First-principles data

When the transition state of the gas-phase oxidative addition Ir(acac)(cod) + N2H4 → Ir(acac)(NH2)2(cod) (singlet path; acac: acetylacetonate, cod: 1,5-cyclooctadiene) is calculated with ωB97X-D3(BJ) (remark: spin-contaminated), the length of the breaking N–N bond is 2.00 Å, the Mayer bond order for the nitrogen–nitrogen bond being cleaved is 0.56, the transition-state Ir-N separation for the shorter forming bond is 1.98 Å, the Mayer BO of the shorter forming Ir-N bond is 0.82, the r(Ir–N) of the longer forming bond is 2.19 Å and the B_Mayer(Ir–N) for the longer forming bond is 0.56.